DFT results

ordered Zr0.5Ti0.5Li in #74 was studied in PET-OMat-S (machine-learned potential), where its bulk modulus K equals 30 GPa.
Within PBEsol, Cd4S2TeSe in #121 is found to have a bulk modulus K of 53 GPa.
Within PBEsol, Zn4Se2STe in #6 is found to have a bulk modulus K of 63 GPa.
Within PET-OMat-S (machine-learned potential), Ru2HgSi in #123 is found to have a bulk modulus K of 170 GPa.
RuNiSi2 in #31 was studied in PBE, where its bulk modulus K equals 194 GPa.
Sn2SiGeO8 in Immm was studied in SevenNet-l3i5 (machine-learned potential), where its bulk modulus K equals 207 GPa.
Within GFN1-xTB (tight binding), ordered Sn0.25Si0.75 in #42 is found to have a bulk modulus K of 76 GPa.
Sr2ZrRuO6 in #12 was studied in MACE-MPA-0 (machine-learned potential), where its bulk modulus K equals 129 GPa.
Within SevenNet-0 (machine-learned potential), Zr2CO in #166 is found to have a bulk modulus K of 197 GPa.
Si6Ge3CSn2 in #1 was studied in PET-OMat-S (machine-learned potential), where its bulk modulus K equals 75 GPa.
Within SevenNet-l3i5 (machine-learned potential), YScInN3 in #44 is found to have a bulk modulus K of 164 GPa.
Within PET-OMat-S (machine-learned potential), WSiGe in #59 is found to have a bulk modulus K of 186 GPa.
Ni3Ag3Al2 in #25 was studied in PET-OMat-S (machine-learned potential), where its bulk modulus K equals 131 GPa.
In3PAs2 in Imm2 was studied in PET-OMAD-S (machine-learned potential), where its bulk modulus K equals 56 GPa.
Within SevenNet-l3i5 (machine-learned potential), AlB2P2As in #156 (remark: doubtful: it relaxed to a cell whose proportions differ from the given one's by over 8%) is found to have a bulk modulus K of 135 GPa.
Sc2Nb2AuAg in Cm was studied in PBE, where its bulk modulus K equals 110 GPa.
ordered Ge0.3Si0.7 in #44 was studied in GFN1-xTB (tight binding), where its bulk modulus K equals 81 GPa.
Within PET-OMAD-S (machine-learned potential), YScIn2N4 in #12 is found to have a bulk modulus K of 173 GPa.
CoCu2 in #225 was studied in MACE-MPA-0 (machine-learned potential), where its bulk modulus K equals 88 GPa.
ordered Cd0.2Hg0.8Te in #160 was studied in Stillinger-Weber (force field), where its bulk modulus K equals 42 GPa.
Within SevenNet-l3i5 (machine-learned potential), ScGaIn2O6 in #146 is found to have a bulk modulus K of 163 GPa.
BAl2InSb2As2 in #38 was studied in PET-OMAD-S (machine-learned potential), where its bulk modulus K equals 59 GPa.
ordered GeS0.5Se0.5 in #31 was studied in rev-vdW-DF2, where its bulk modulus K equals 29 GPa.
Within PBE, Sn2PbMg3Se6 in C2/m is found to have a bulk modulus K of 54 GPa.
Ca6SnPbO2 in #225 was studied in r2SCAN, where its bulk modulus K equals 59 GPa.
Within PBE+D3(BJ), ordered ZnTe0.75Se0.25 in #215 is found to have a bulk modulus K of 52 GPa.
BeCdO2 in Pmn21 was studied in MACE-MPA-0 (machine-learned potential), where its bulk modulus K equals 134 GPa.
Within PET-MAD-S 1.6 (machine-learned potential), LiAg3Br4 in C2/m is found to have a bulk modulus K of 40 GPa.
BaSrHfTiO6 in #216 was studied in SevenNet-l3i5 (machine-learned potential), where its bulk modulus K equals 162 GPa.
CsScBr3 in Pm-3m was studied in PET-MAD-S 1.6 (machine-learned potential), where its bulk modulus K equals 30 GPa.
Mg3Si2GeN6 in #157 was studied in PBEsol, where its bulk modulus K equals 152 GPa.
Within r2SCAN, GaBNP in #31 is found to have a bulk modulus K of 175 GPa.